Relaxed structures from a DFT study of Pt on Si's site at the Frank partial of vacancy type in Si (Fd-3m)

They can include metastable forms and reference structures, such as a clean host or a free molecule. Learned potentials proposed many of the starting structures, and made any amorphous part.

The defect in the dipole's cell (PtSi615, charge -2), relaxed in r2SCAN:
616
Lattice="21.269 -20.057 -2.2998 19.0102 20.057 1.6686 0 0 15.3992" pbc="T T T"
Si 34.014 -6.024 -0.567
Si 34.003 -3.624 -0.568
Si 29.583 -3.084 -0.561
Si 36.249 -2.782 -0.597
Si 31.835 -7.026 -0.525
Si 22.993 -13.381 -0.356
Si 23.026 -11.029 -0.362
Si 29.709 -10.588 -0.439
Si 25.255 -10.152 -0.391
Si 25.291 -7.792 -0.393
Si 20.731 -7.298 -0.356
Si 27.481 -6.78 -0.429
Si 20.726 -4.992 -0.355
Si 27.512 -4.4 -0.415
Si 22.926 -4.218 -0.363
Si 18.598 -1.136 -0.372
Si 18.428 -17.277 -0.326
Si 20.703 -16.524 -0.338
Si 20.737 -14.173 -0.334
Si 16.178 -13.318 -0.296
Si 16.197 -10.958 -0.29
Si 18.477 -10.339 -0.325
Si 18.494 -8.022 -0.335
Si 14.015 -6.88 -0.291
Si 14.033 -4.546 -0.328
Si 16.339 -4.168 -0.344
Si 22.732 -1.94 -0.316
Si 24.834 -1.124 -0.265
Si 11.757 -9.717 -0.191
Si 11.726 -7.329 -0.161
Si 24.815 1.144 -0.166
Si 7.356 -6.056 -0.08
Si 7.389 -3.637 -0.038
Si 9.658 -2.887 -0.044
Si 0.565 0.392 0.033
Si 27.082 1.386 -0.008
Si 2.814 -0.381 0.051
Si 7.313 0.441 0.137
Si 9.547 -0.347 0.246
Si 30.503 0.466 1.187
Si 13.178 -1.366 1.276
Si 32.781 -0.403 1.289
Si 39.69 -0.378 1.315
Si 37.439 0.394 1.298
Si 30.596 2.951 1.344
Si 30.694 -6.271 1.399
Si 30.653 -3.831 1.424
Si 32.84 -2.842 1.354
Si 15.456 -1.137 1.431
Si 32.871 3.667 1.377
Si 32.917 6.079 1.416
Si 26.367 -13.251 1.542
Si 26.394 -10.875 1.53
Si 28.572 -9.868 1.49
Si 28.606 -7.479 1.491
Si 24.12 -7.139 1.54
Si 24.129 -4.812 1.549
Si 26.318 -3.874 1.54
Si 15.434 1.128 1.528
Si 28.556 7.349 1.491
Si 28.519 9.736 1.521
Si 21.856 -17.287 1.584
Si 24.115 -16.488 1.575
Si 17.312 -14.126 1.621
Si 24.139 -14.124 1.566
Si 19.589 -13.424 1.595
Si 19.62 -11.084 1.594
Si 21.873 -10.315 1.568
Si 15.107 -10.093 1.644
Si 21.895 -7.983 1.563
Si 15.105 -7.749 1.629
Si 17.394 -7.24 1.594
Si 17.418 -4.942 1.581
Si 19.636 -4.225 1.574
Si 12.963 -3.654 1.596
Si 19.614 -1.919 1.563
Si 26.08 -1.584 1.625
Si 21.759 -1.153 1.621
Si 17.543 1.948 1.6
Si 23.962 4.171 1.649
Si 26.27 4.547 1.641
Si 26.27 6.884 1.61
Si 24.082 10.973 1.617
Si 24.092 13.336 1.629
Si 12.834 -10.646 1.717
Si 21.72 1.148 1.674
Si 17.361 4.228 1.677
Si 12.773 4.425 1.74
Si 19.563 5.002 1.665
Si 19.549 7.309 1.675
Si 14.989 7.812 1.717
Si 21.789 8.033 1.652
Si 15.016 10.173 1.723
Si 21.799 10.353 1.651
Si 17.246 11.046 1.691
Si 17.27 13.399 1.694
Si 19.529 14.187 1.669
Si 19.555 16.538 1.68
Si 21.83 17.291 1.669
Si 8.41 -7.001 1.828
Si 10.654 -6.371 1.79
Si 10.659 -3.952 1.839
Si 27.785 0.036 1.835
Si 23.87 1.899 1.768
Si 12.799 6.804 1.758
Si 10.554 10.62 1.781
Si 3.972 -3.554 1.917
Si 6.243 -2.803 1.904
Si 10.691 3.149 1.936
Si 6.228 3.664 1.94
Si 6.238 6.059 1.915
Si 8.416 7.063 1.882
Si 6.192 -0.388 2.034
Si 3.955 0.408 1.987
Si 3.992 2.802 1.951
Si 10.565 0.682 2.228
Pt 29.658 -0.633 3.064
Si 12.605 -0.116 3.144
Si 36.258 -2.782 3.243
Si 36.288 -0.387 3.204
Si 34.042 0.399 3.177
Si 31.842 -7.038 3.308
Si 34.019 -6.03 3.276
Si 34.016 -3.632 3.259
Si 29.494 -3.011 3.342
Si 34.011 2.817 3.287
Si 36.283 3.565 3.272
Si 29.709 -10.588 3.409
Si 27.456 -6.798 3.424
Si 27.534 -4.438 3.442
Si 16.453 -1.9 3.376
Si 14.224 1.586 3.447
Si 29.65 3.972 3.352
Si 29.627 6.383 3.391
Si 31.867 7.024 3.358
Si 18.43 -17.278 3.521
Si 20.704 -16.526 3.512
Si 20.736 -14.176 3.515
Si 22.991 -13.387 3.494
Si 23.022 -11.036 3.489
Si 18.48 -10.337 3.525
Si 25.247 -10.164 3.461
Si 18.498 -8.019 3.515
Si 25.281 -7.811 3.459
Si 20.737 -7.294 3.494
Si 20.734 -4.987 3.495
Si 14.033 -4.547 3.522
Si 16.339 -4.169 3.505
Si 22.937 -4.216 3.484
Si 22.793 -1.934 3.539
Si 18.596 -1.137 3.476
Si 18.552 1.163 3.527
Si 27.354 3.611 3.549
Si 25.183 7.76 3.538
Si 25.173 10.106 3.532
Si 27.445 10.668 3.463
Si 16.185 -13.317 3.555
Si 16.2 -10.956 3.56
Si 14.015 -6.881 3.559
Si 24.915 -1.131 3.578
Si 20.697 1.93 3.585
Si 13.974 3.871 3.639
Si 20.661 4.237 3.583
Si 16.163 4.822 3.612
Si 22.882 4.95 3.572
Si 16.157 7.15 3.632
Si 22.893 7.25 3.571
Si 18.385 7.995 3.605
Si 18.399 10.329 3.61
Si 20.654 11.097 3.581
Si 13.891 13.277 3.649
Si 20.677 13.436 3.588
Si 16.122 14.143 3.621
Si 22.955 14.139 3.562
Si 16.138 16.508 3.62
Si 18.4 17.301 3.607
Si 11.757 -9.716 3.659
Si 11.726 -7.329 3.69
Si 24.952 1.132 3.673
Si 11.662 7.502 3.695
Si 11.694 9.892 3.695
Si 13.873 10.898 3.653
Si 7.355 -6.055 3.768
Si 7.388 -3.636 3.811
Si 9.658 -2.886 3.805
Si 27.268 1.281 3.772
Si 9.556 6.329 3.806
Si 2.814 -0.381 3.9
Si 0.565 0.392 3.878
Si 7.364 2.878 3.868
Si 9.545 3.898 3.854
Si 7.31 0.441 3.985
Si 9.545 -0.347 4.094
Si 30.829 0.321 4.902
Si 13.176 -1.366 5.126
Si 33.024 -0.419 5.134
Si 37.442 0.394 5.143
Si 30.72 -6.315 5.248
Si 30.695 -3.903 5.165
Si 32.881 -2.857 5.184
Si 39.692 -0.377 5.163
Si 30.641 2.862 5.237
Si 32.882 3.661 5.23
Si 28.574 -9.873 5.342
Si 28.611 -7.486 5.331
Si 15.455 -1.137 5.279
Si 32.926 6.074 5.264
Si 28.559 7.347 5.336
Si 21.858 -17.287 5.434
Si 24.116 -16.488 5.426
Si 24.139 -14.125 5.416
Si 19.594 -13.421 5.446
Si 26.367 -13.253 5.393
Si 19.622 -11.082 5.445
Si 26.395 -10.877 5.38
Si 21.874 -10.314 5.418
Si 21.895 -7.982 5.416
Si 17.395 -7.24 5.443
Si 24.119 -7.138 5.39
Si 17.419 -4.942 5.43
Si 24.124 -4.81 5.406
Si 19.638 -4.225 5.422
Si 26.314 -3.878 5.371
Si 12.962 -3.654 5.445
Si 19.622 -1.919 5.403
Si 15.433 1.129 5.376
Si 17.542 1.949 5.446
Si 26.276 6.873 5.448
Si 28.52 9.734 5.37
Si 17.319 -14.123 5.472
Si 15.107 -10.094 5.493
Si 15.105 -7.749 5.479
Si 26.106 -1.583 5.526
Si 21.769 -1.154 5.455
Si 21.746 1.147 5.499
Si 17.361 4.228 5.525
Si 23.965 4.169 5.491
Si 26.274 4.531 5.465
Si 19.563 5.003 5.51
Si 19.548 7.31 5.523
Si 21.789 8.033 5.498
Si 21.799 10.353 5.499
Si 17.245 11.046 5.539
Si 24.081 10.973 5.464
Si 24.091 13.337 5.477
Si 17.27 13.399 5.54
Si 19.528 14.187 5.518
Si 19.555 16.539 5.527
Si 21.83 17.291 5.517
Si 12.834 -10.649 5.566
Si 10.654 -6.37 5.64
Si 23.905 1.892 5.569
Si 12.772 4.426 5.589
Si 12.797 6.805 5.606
Si 14.988 7.813 5.565
Si 15.015 10.174 5.57
Si 10.557 10.613 5.625
Si 8.41 -7.001 5.676
Si 10.658 -3.951 5.689
Si 8.415 7.063 5.732
Si 3.971 -3.553 5.766
Si 6.242 -2.801 5.753
Si 27.756 0.093 5.816
Si 3.955 0.408 5.836
Si 3.992 2.802 5.8
Si 10.69 3.15 5.785
Si 6.227 3.664 5.79
Si 6.238 6.059 5.764
Si 6.192 -0.387 5.884
Si 10.562 0.683 6.077
Si 29.788 -0.664 6.778
Si 12.603 -0.115 6.992
Si 34.03 -6.041 7.128
Si 34.032 -3.645 7.098
Si 29.603 -3.128 7.097
Si 36.273 -2.786 7.096
Si 36.351 -0.392 7.086
Si 34.135 0.408 7.052
Si 34.035 2.821 7.136
Si 36.3 3.57 7.125
Si 31.856 -7.057 7.162
Si 16.458 -1.898 7.221
Si 29.64 3.973 7.171
Si 29.623 6.389 7.24
Si 31.866 7.02 7.202
Si 22.996 -13.381 7.345
Si 23.027 -11.029 7.339
Si 29.711 -10.593 7.26
Si 25.255 -10.154 7.31
Si 25.291 -7.794 7.307
Si 20.733 -7.296 7.344
Si 27.48 -6.785 7.268
Si 20.727 -4.989 7.347
Si 27.516 -4.406 7.28
Si 22.927 -4.215 7.335
Si 18.602 -1.136 7.318
Si 14.221 1.587 7.295
Si 27.444 10.668 7.311
Si 18.441 -17.276 7.375
Si 20.711 -16.522 7.364
Si 20.741 -14.171 7.367
Si 16.181 -13.322 7.404
Si 16.196 -10.96 7.41
Si 18.477 -10.34 7.375
Si 18.494 -8.022 7.366
Si 14.015 -6.88 7.409
Si 14.033 -4.545 7.371
Si 16.339 -4.168 7.354
Si 22.765 -1.934 7.391
Si 24.879 -1.12 7.435
Si 18.564 1.165 7.365
Si 20.713 1.93 7.414
Si 27.337 3.661 7.404
Si 20.66 4.237 7.428
Si 22.88 4.949 7.414
Si 22.893 7.249 7.415
Si 25.184 7.756 7.378
Si 25.173 10.104 7.377
Si 20.653 11.097 7.429
Si 20.676 13.437 7.436
Si 22.954 14.14 7.41
Si 11.757 -9.716 7.507
Si 11.726 -7.328 7.539
Si 24.862 1.146 7.541
Si 13.973 3.872 7.488
Si 16.163 4.823 7.46
Si 16.156 7.151 7.481
Si 11.663 7.501 7.545
Si 18.384 7.996 7.453
Si 11.695 9.891 7.544
Si 18.398 10.329 7.458
Si 13.874 10.895 7.502
Si 13.895 13.273 7.494
Si 16.124 14.142 7.47
Si 16.142 16.507 7.465
Si 18.403 17.302 7.455
Si 7.354 -6.053 7.617
Si 7.387 -3.635 7.66
Si 9.657 -2.885 7.655
Si 2.814 -0.381 7.749
Si 0.567 0.392 7.729
Si 27.144 1.364 7.673
Si 7.363 2.878 7.718
Si 9.545 3.897 7.705
Si 9.557 6.329 7.655
Si 7.308 0.441 7.836
Si 9.545 -0.346 7.946
Si 30.737 0.356 8.779
Si 32.976 -0.416 8.926
Si 30.726 -3.874 9.037
Si 32.909 -2.856 9.027
Si 13.178 -1.364 8.973
Si 39.717 -0.379 9.028
Si 37.48 0.396 9.014
Si 30.718 -6.308 9.084
Si 15.456 -1.136 9.124
Si 30.618 2.9 9.065
Si 32.886 3.653 9.074
Si 32.918 6.072 9.113
Si 26.368 -13.252 9.243
Si 26.396 -10.875 9.229
Si 28.575 -9.872 9.19
Si 28.612 -7.482 9.183
Si 24.122 -7.134 9.239
Si 26.313 -3.858 9.225
Si 15.437 1.13 9.219
Si 28.554 7.354 9.183
Si 28.518 9.74 9.22
Si 21.859 -17.287 9.288
Si 24.117 -16.488 9.277
Si 17.315 -14.124 9.322
Si 24.14 -14.124 9.267
Si 19.592 -13.422 9.296
Si 19.621 -11.083 9.295
Si 21.875 -10.313 9.268
Si 15.104 -10.095 9.343
Si 21.896 -7.98 9.264
Si 15.103 -7.751 9.328
Si 17.392 -7.241 9.293
Si 17.414 -4.943 9.28
Si 24.123 -4.806 9.251
Si 19.632 -4.225 9.273
Si 12.962 -3.652 9.294
Si 19.609 -1.919 9.255
Si 21.752 -1.15 9.309
Si 17.548 1.95 9.286
Si 23.952 4.182 9.343
Si 26.259 4.558 9.323
Si 26.267 6.894 9.302
Si 21.788 8.034 9.344
Si 21.798 10.353 9.347
Si 24.08 10.974 9.31
Si 24.09 13.337 9.325
Si 12.831 -10.649 9.415
Si 26.07 -1.569 9.378
Si 21.706 1.151 9.359
Si 23.851 1.91 9.442
Si 17.36 4.229 9.372
Si 12.774 4.426 9.44
Si 19.561 5.003 9.357
Si 19.548 7.311 9.37
Si 14.989 7.812 9.416
Si 15.016 10.173 9.421
Si 17.246 11.045 9.39
Si 17.272 13.398 9.39
Si 19.529 14.187 9.368
Si 19.556 16.538 9.377
Si 21.831 17.291 9.367
Si 8.408 -6.995 9.525
Si 10.654 -6.369 9.489
Si 10.658 -3.95 9.537
Si 12.798 6.805 9.458
Si 10.564 10.6 9.483
Si 3.97 -3.554 9.617
Si 6.242 -2.802 9.604
Si 10.692 3.15 9.636
Si 6.227 3.662 9.641
Si 6.238 6.057 9.615
Si 8.416 7.06 9.584
Si 6.189 -0.388 9.736
Si 27.692 0.134 9.678
Si 3.95 0.407 9.69
Si 3.991 2.801 9.651
Si 10.567 0.682 9.927
Si 29.717 -0.66 10.642
Si 12.61 -0.114 10.842
Si 36.272 -2.784 10.946
Si 36.316 -0.389 10.916
Si 34.08 0.406 10.88
Si 31.849 -7.036 11.013
Si 34.029 -6.036 10.978
Si 34.034 -3.639 10.96
Si 29.589 -3.126 10.958
Si 34.026 2.821 10.986
Si 36.296 3.568 10.973
Si 29.621 3.974 11.027
Si 29.712 -10.589 11.109
Si 27.479 -6.785 11.12
Si 27.506 -4.406 11.132
Si 16.448 -1.899 11.071
Si 14.232 1.587 11.144
Si 29.618 6.393 11.083
Si 31.863 7.019 11.053
Si 18.429 -17.277 11.227
Si 20.704 -16.525 11.214
Si 20.737 -14.173 11.217
Si 22.993 -13.382 11.195
Si 23.026 -11.029 11.188
Si 18.476 -10.34 11.224
Si 25.255 -10.154 11.159
Si 18.494 -8.022 11.215
Si 25.289 -7.794 11.157
Si 20.732 -7.296 11.193
Si 20.726 -4.989 11.195
Si 14.031 -4.546 11.221
Si 16.336 -4.168 11.204
Si 22.926 -4.214 11.184
Si 22.75 -1.934 11.241
Si 18.589 -1.135 11.168
Si 18.542 1.166 11.219
Si 25.176 7.769 11.231
Si 25.17 10.114 11.228
Si 27.441 10.676 11.158
Si 16.178 -13.323 11.254
Si 16.195 -10.96 11.26
Si 14.013 -6.88 11.258
Si 24.858 -1.114 11.295
Si 20.684 1.935 11.273
Si 27.317 3.672 11.255
Si 13.975 3.871 11.339
Si 20.653 4.241 11.279
Si 16.165 4.822 11.311
Si 22.871 4.958 11.268
Si 16.158 7.15 11.332
Si 22.887 7.256 11.267
Si 18.386 7.995 11.304
Si 18.399 10.328 11.309
Si 20.654 11.096 11.28
Si 13.9 13.27 11.349
Si 20.676 13.436 11.288
Si 16.129 14.139 11.323
Si 22.955 14.138 11.261
Si 16.148 16.503 11.319
Si 18.408 17.3 11.309
Si 11.755 -9.716 11.357
Si 11.725 -7.328 11.388
Si 24.829 1.152 11.394
Si 11.665 7.497 11.399
Si 11.699 9.886 11.4
Si 13.878 10.892 11.355
Si 7.354 -6.054 11.469
Si 7.388 -3.636 11.511
Si 9.658 -2.886 11.505
Si 27.105 1.38 11.546
Si 9.558 6.327 11.507
Si 2.816 -0.382 11.61
Si 0.569 0.392 11.596
Si 7.364 2.877 11.569
Si 9.546 3.895 11.555
Si 7.31 0.44 11.685
Si 9.546 -0.347 11.794
Si 30.713 0.377 12.617
Si 13.18 -1.364 12.825
Si 32.946 -0.409 12.775
Si 30.71 -6.294 12.941
Si 30.71 -3.855 12.912
Si 32.896 -2.848 12.881
Si 39.678 -0.377 12.879
Si 37.419 0.393 12.871
Si 30.61 2.913 12.914
Si 32.879 3.655 12.925
Si 28.575 -9.87 13.039
Si 28.611 -7.479 13.035
Si 15.458 -1.136 12.98
Si 32.914 6.074 12.964
Si 28.547 7.364 13.027
Si 21.857 -17.287 13.136
Si 24.116 -16.487 13.126
Si 24.139 -14.124 13.116
Si 19.588 -13.424 13.145
Si 26.367 -13.251 13.091
Si 19.619 -11.084 13.144
Si 26.396 -10.874 13.079
Si 21.873 -10.314 13.117
Si 21.895 -7.981 13.114
Si 17.391 -7.241 13.142
Si 24.121 -7.133 13.089
Si 17.414 -4.944 13.13
Si 24.122 -4.805 13.101
Si 19.632 -4.226 13.122
Si 26.31 -3.854 13.081
Si 12.962 -3.652 13.145
Si 19.596 -1.92 13.102
Si 15.436 1.129 13.077
Si 17.546 1.949 13.148
Si 26.261 6.902 13.15
Si 28.515 9.746 13.064
Si 17.31 -14.127 13.172
Si 15.104 -10.095 13.192
Si 15.102 -7.75 13.177
Si 26.06 -1.565 13.225
Si 21.735 -1.15 13.157
Si 21.687 1.151 13.208
Si 17.361 4.228 13.226
Si 23.944 4.185 13.193
Si 26.248 4.569 13.177
Si 19.562 5.003 13.213
Si 19.548 7.31 13.224
Si 21.789 8.033 13.2
Si 21.798 10.353 13.2
Si 17.247 11.045 13.242
Si 24.08 10.974 13.165
Si 24.091 13.337 13.178
Si 17.271 13.398 13.246
Si 19.529 14.186 13.221
Si 19.555 16.538 13.232
Si 21.83 17.29 13.22
Si 12.831 -10.648 13.264
Si 10.654 -6.37 13.339
Si 23.826 1.914 13.297
Si 12.775 4.424 13.291
Si 12.8 6.802 13.31
Si 14.99 7.812 13.268
Si 15.017 10.173 13.275
Si 10.56 10.613 13.33
Si 8.41 -7 13.377
Si 10.658 -3.951 13.388
Si 8.418 7.062 13.433
Si 3.972 -3.554 13.468
Si 6.243 -2.803 13.455
Si 27.676 0.141 13.524
Si 3.96 0.408 13.541
Si 3.994 2.802 13.502
Si 10.692 3.148 13.486
Si 6.229 3.664 13.491
Si 6.24 6.059 13.465
Si 6.196 -0.389 13.587
Si 10.565 0.681 13.777
Si 29.713 -0.593 14.508
Si 12.606 -0.116 14.693
Si 36.249 -0.387 14.788
Si 33.981 0.398 14.781
Si 34.008 2.818 14.843
Si 36.283 3.564 14.824
Si 16.455 -1.899 14.926
Si 29.61 4.005 14.87
Si 29.608 6.41 14.924
Si 31.859 7.021 14.904
Si 14.226 1.585 14.997
Si 27.443 10.669 15.013
Si 18.553 1.165 15.079
Si 20.698 1.931 15.14
Si 27.312 3.674 15.096
Si 20.658 4.238 15.134
Si 22.877 4.953 15.128
Si 22.891 7.252 15.122
Si 25.181 7.762 15.09
Si 25.172 10.108 15.082
Si 20.655 11.096 15.132
Si 20.678 13.435 15.139
Si 22.956 14.138 15.112
Si 13.975 3.869 15.19
Si 16.165 4.821 15.162
Si 16.158 7.149 15.183
Si 11.663 7.503 15.247
Si 18.386 7.995 15.155
Si 11.694 9.896 15.25
Si 18.4 10.328 15.161
Si 13.873 10.899 15.206
Si 13.891 13.278 15.206
Si 16.122 14.144 15.175
Si 16.136 16.509 15.177
Si 18.399 17.301 15.161
Si 7.365 2.878 15.418
Si 9.547 3.897 15.404
Si 9.558 6.329 15.356
